{"formula": "gold (Au)", "sg": "No. 229", "xc": "GGA-PBEsol", "density of states within about 0.2 eV of the Fermi level [states/eV per atom]": 0.279, "mean Fermi velocity [10⁵ m/s]": 14.03, "energy relative to the fcc structure [meV/atom]": 24.75}
{"formula": "NaBC", "sg": "No. 194", "xc": "TM", "theoretical smallest direct gap [eV]": 0.790}